[r2SCAN-L] orthorhombic PuOsB4 in No. 65 (remark: not the ground state; doubtful: it includes the strain energy of another functional's geometry): enthalpy of formation = -0.53 eV/atom
[SevenNet-0 (machine-learned potential)] orthorhombic Y3Al2N5 in No. 71: enthalpy of formation = -1.28 eV/atom
[MACE-MPA-0 (machine-learned potential)] monoclinic Cu5PdIn2SnSb in No. 6: enthalpy of formation = -0.01 eV/atom
[DFT-LDA] orthorhombic MgZr5ScSn in No. 38: enthalpy of formation = -0.20 eV/atom
[HSE06 hybrid DFT] monoclinic Sn5GeSe6 in No. 12 (remark: doubtful: it includes the strain energy of another functional's geometry): enthalpy of formation = -0.34 eV/atom
[PET-MAD-S 1.6 (machine-learned potential)] tetragonal Sc2TiZn3 in No. 123: enthalpy of formation = -0.34 eV/atom
[r2SCAN-L] orthorhombic CaAg2GeS4 in No. 23 (remark: doubtful: it includes the strain energy of another functional's geometry): enthalpy of formation = -0.80 eV/atom
[PET-MAD-S 1.6+D3(BJ) (machine-learned potential)] orthorhombic Ca4SbTe2Br in No. 66: enthalpy of formation = -1.84 eV/atom
[HSE06 hybrid DFT] tetragonal BeCd3Te4 in No. 121: enthalpy of formation = -0.55 eV/atom
[HSE06 hybrid DFT] La3ZnIn2 in P4/mmm (remark: doubtful: it includes the strain energy of another functional's geometry): enthalpy of formation = -0.54 eV/atom
[MACE-MPA-0 (machine-learned potential)] monoclinic Nb2Se in No. 12: enthalpy of formation = -0.54 eV/atom
[DFT (PBEsol)] tetragonal FePtCu2 in No. 119: enthalpy of formation = -0.06 eV/atom
[PET-MAD-S 1.6 (machine-learned potential)] orthorhombic La6In2GaGe in No. 22: enthalpy of formation = -0.64 eV/atom
[r2SCAN+SOC] hexagonal Ti3Ir2Zn3 in No. 189 (remark: doubtful: it includes the strain energy of another functional's geometry): enthalpy of formation = -0.56 eV/atom
[r2SCAN meta-GGA] monoclinic La2AgAs2O in No. 12: enthalpy of formation = -1.89 eV/atom
[DFT-LDA] RbInSeS in P2/m (remark: doubtful: it includes the strain energy of another functional's geometry): enthalpy of formation = -0.91 eV/atom
[DFT (PBEsol)] orthorhombic K2Sr2STe2 in No. 71: enthalpy of formation = -1.38 eV/atom
[SevenNet-l3i5 (machine-learned potential)] Cs2PbSnGeTe4 in Cm: enthalpy of formation = -0.58 eV/atom
[r2SCAN meta-GGA] monoclinic V4Cr5 in No. 12 (remark: doubtful: the reference from which the result counts may be unsound): enthalpy of formation = 0.06 eV/atom
[HSE06 hybrid DFT] orthorhombic MgTi4N5 in No. 71 (remark: doubtful: it includes the strain energy of another functional's geometry): enthalpy of formation = -1.69 eV/atom
[DFT (PBEsol)] SiSn in Pmna: enthalpy of formation = 0.12 eV/atom
[MACE-MPA-0 (machine-learned potential)] monoclinic NaLi3PtO4 in No. 8: enthalpy of formation = -1.47 eV/atom
[BEEF-vdW] Nb2PtGa3 in P63/mmc (remark: doubtful: it includes the strain energy of another functional's geometry): enthalpy of formation = -0.44 eV/atom
[r2SCAN meta-GGA] InAl5As6 in C2: enthalpy of formation = -0.59 eV/atom
[DFT (PBEsol)] orthorhombic CaSeO4 (calcium selenate) in No. 64: enthalpy of formation = -1.73 eV/atom; vs measured: CaSeO4 (phase not stated): formation enthalpy = -265.25 kcal/mol (298 K)
[r2SCAN+SOC] monoclinic Sc2Nb3C4 in No. 12 (remark: doubtful: it includes the strain energy of another functional's geometry): enthalpy of formation = -0.81 eV/atom
[HSE06+D3(BJ)] monoclinic PtPd3Te4Se4 in No. 8 (remark: doubtful: it includes the strain energy of another functional's geometry): enthalpy of formation = -0.40 eV/atom
[r2SCAN+rVV10] Pb2TeS in Pmmm: enthalpy of formation = -0.57 eV/atom
[PET-MAD-S 1.6 (machine-learned potential)] orthorhombic BiInSe3 in No. 62: enthalpy of formation = -0.56 eV/atom
[vdW-DF] hexagonal La3IrIn3Sn2 in No. 189 (remark: doubtful: it includes the strain energy of another functional's geometry): enthalpy of formation = -0.61 eV/atom
[SG4] monoclinic Ba4PtAg2 in No. 12 (remark: doubtful: it includes the strain energy of another functional's geometry): enthalpy of formation = -0.31 eV/atom
[PBEsol+D3] monoclinic Mg2Ge2PSbAs2 in No. 5: enthalpy of formation = -0.19 eV/atom